crystal & case & functional & remark & result \\
\hline
a regular Si-O bond near the interface of amorphous HfO2 on amorphous SiO2 & 1.3 Å into the amorphous SiO2 from interface 1, total charge 0, reaction: Si-O + a free H atom → Si• + H-O & r²SCAN+rVV10 & one path at one site in one model; the bonds that change differ from those named; an end point may not be fully relaxed; not checked against measurements & energy of the initial state relative to the neutral site alone and a free H atom -0.12 eV \\
O-vacancy defect near the Hf$_{0.5}$Zr$_{0.5}$O$_{2}$(100) (orthorhombic)/SiO$_{2}$ (amorphous) interface & 1.8 Å into the amorphous SiO2 from interface 1, total charge 0, reaction: Si-Si + a free H atom → Si• + H-Si, or a bridge of H & HISS & one path at one site in one model; an end point may not be fully relaxed; may include a change elsewhere in the stack; not checked against measurements & energy of the initial state relative to the neutral site alone and a free H atom 0.07 eV; energy of the transition state relative to the neutral site alone and a free H atom 0.13 eV \\
missing O atom near the interface of amorphous SiO$_{2}$ with amorphous InGaZnO$_{4}$, atomistic model 2 & 5.4 Å into the amorphous SiO2 from interface 1, total charge 0, reaction: Si-Si + a free H atom → Si• + H-Si, or a bridge of H & RPBE & one path at one site in one model; the start was held apart, and is no minimum; not checked against measurements & energy of the initial state relative to the neutral site alone and a free H atom 0.38 eV \\